Computed values

Na2BePbP2 [No. 156] ((0001) in-plane biaxial strain of -1%) was studied in DFT (LDA), where its mean atomic volume equals 20.4 Å³ per atom.
dihafnium sulfide [No. 194] (sheared by +2.25% between the [0001] and [11-20] axes) was studied in DFT (PBEsol), where its elastic strain energy equals 3.151 meV atom⁻¹ and its shear stress equals 2.364 GPa.
Within DFT (r2SCAN), ZrNi6Ge6 [No. 191] is found to have an E_form of -0.34 eV per atom.
Mg3S2Se [P63mc] (at 2 GPa) was studied in TM, where its optical transition energy (median) equals 6.918 eV.
Cs4MgCdSn2 [No. 8] was studied in DFT (r2SCAN), where its E_form equals -0.28 eV per atom.
C14H14N4O6 [No. 2] (at 6 GPa) was studied in G0W0+BSE, where its exciton binding energy (lowest direct state) equals 1.159 eV and its index of refraction n at a wavelength of 589 nm accounting for electron-hole attraction equals 1.889.
Zr3NbAl2C2 [P3m1] was studied in MACE-MPA-0 (machine-learned potential), where its mean atomic volume equals 16.6 Å³ per atom.
Al4PAsSb2 [No. 8] ([001] axis strained by +3%, remaining dimensions unchanged) was studied in mBJ (remark: doubtful), where its CBM effective mass equals 0.38 mₑ.